First-principles data

Formula; Space group; System; Functional; Cell parameter along the c axis [Å]; Density ρ [g/cm3]; Average distance from each atom to its closest neighbor [Å]; Smallest first-neighbour distance of barium [Å]; Longest Ba–neighbour distance in the first coordination sphere [Å]; out-of-plane strain normal to (100) [%]
BaSrHf2O6; P4/mmm, tetragonal; (100) plane strained biaxially by -2%; PBEsol; 8.084; 8.270; 2.196; 2.902; 2.936; 0.974